First-principles data

crystal  space group  functional  result
K$_{2}$Zn$_{2}$ThSe$_{3}$S$_{2}$  Cmcm, no. 63  DFT (r2SCAN)  bulk modulus 25 GPa
BeSiN$_{2}$ (beryllium silicon nitride)  Pca2$_{1}$, no. 29  DFT (r2SCAN)  electrons' distance to the next band at their edge 0.67 eV; holes' least distance to the next band, among the states near their edge 0.19 eV; hole mass in the lightest direction 0.64 mₑ; hole mass in the heaviest direction 7.63 mₑ; distance from the holes' edge to the other spin's 0.00 eV; holes' distance to the next band at their edge 0.66 eV
Y$_{2}$Si$_{4}$N$_{7}$  Cm, no. 8  hybrid DFT (HSE06)  theoretical band gap with spin-orbit coupling 1.06 eV
Pd$_{3}$S$_{8}$  R$\bar{3}$, no. 148  r2SCAN+rVV10  net moment 0.0 μB/atom